DFT results

According to WC, the (110) surface of TiRuRhAl [F-43m] (10.6 Å film) has a vacuum work function of 4.54 eV. At the HSEsol level, a (0001) film of La2Pd6P (about 11 Å thick (on the ordered crystal's own axes)) (remark: doubtful: this k-mesh is coarse for a metal) shows a vacuum work function of 4.27 eV.